Simulation summary

(001)-oriented KCuS surface (space group Pnma, orthorhombic), 15.5 Å film; r2SCAN meta-GGA; ionization potential 3.66 eV
MgMoF$_6$ (space group C2/m, monoclinic); r²SCAN+D3(BJ); largest spin moment on one atom 1.261 μB